Calculated properties

* iridium (Ir) (space group Fm-3m), randomly distributed substitutional Cu on Ir sites, 5.8 per 100 lattice sites: PBEsol minimum interatomic distance r_min for Cu-Cu pairs 2.61 Å, d_min(Cu–Ir) 2.67 Å, minimum interatomic distance r_min for Ir-Ir pairs 2.66 Å